AlGa3N2As2 in Fmm2
functional: PBEsol
mean distance from Al to its 2 nearest neighbours: 1.955 Å